DFT results

Compound & Space group & Method & Result \\
\hline
CaGe & Cmcm & DFT-r2SCAN & ρλ product along the least favorable axis 52.7 ×10⁻¹⁶ Ω m² \\
IrNi$_{3}$ & I4/mmm, tetragonal & DFT-r2SCAN & ρλ product along the least favorable axis 9.97 ×10⁻¹⁶ Ω m²; spin polarization of the current 6 % \\
NbLa$_{2}$BaN$_{4}$ & Cmcm, orthorhombic & DFT-r2SCAN & ρλ product along the least favorable axis 42.1 ×10⁻¹⁶ Ω m² \\
Mg3Pt3In & R-3m & DFT-r2SCAN & ρλ product along the least favorable axis 13.1 ×10⁻¹⁶ Ω m² \\
WTaTe$_{4}$ & Cm, monoclinic & r2SCAN+rVV10 & ρλ product along the least favorable axis 94.9 ×10⁻¹⁶ Ω m² \\
Ga$_{3}$PdLa & Cmcm, orthorhombic & DFT-r2SCAN & ρλ product along the least favorable axis 19.5 ×10⁻¹⁶ Ω m² \\
AgInSe$_{2}$ (silver indium diselenide) & P3m1, trigonal & r2SCAN+rVV10 & ρλ product along the least favorable axis 240 ×10⁻¹⁶ Ω m² \\
V2MoAl & P4/mmm & DFT-r2SCAN & ρλ product along the least favorable axis 43.0 ×10⁻¹⁶ Ω m² \\
Al$_{2}$CaSi$_{2}$ & P6$_{3}$/mmc, hexagonal & DFT-r2SCAN & ρλ product along the least favorable axis 67.0 ×10⁻¹⁶ Ω m² \\
RhRuV$_{2}$ & C2/m, monoclinic & DFT-r2SCAN & ρλ product along the least favorable axis 23.8 ×10⁻¹⁶ Ω m² \\
In$_{3}$Zn$_{2}$La$_{2}$ & Cmcm, orthorhombic & DFT-r2SCAN & ρλ product along the least favorable axis 79.6 ×10⁻¹⁶ Ω m² \\
Ga$_{5}$Ba$_{6}$N & R$\bar{3}$c, rhombohedral & DFT-r2SCAN & ρλ product along the least favorable axis 115 ×10⁻¹⁶ Ω m² \\
AlNi$_{2}$P & P2$_{1}$/c, monoclinic & DFT-r2SCAN & ρλ product along the least favorable axis 20.5 ×10⁻¹⁶ Ω m² \\
TiSc$_{5}$P$_{6}$ & C2/m, monoclinic & DFT-r2SCAN & ρλ product along the least favorable axis 28.6 ×10⁻¹⁶ Ω m² \\
Al$_{3}$Mn$_{4}$W & P4/mmm, tetragonal & DFT-r2SCAN & ρλ product along the least favorable axis 677 ×10⁻¹⁶ Ω m² \\
VSc$_{2}$C$_{3}$ & Pbam, orthorhombic & DFT-r2SCAN & ρλ product along the least favorable axis 36.3 ×10⁻¹⁶ Ω m² \\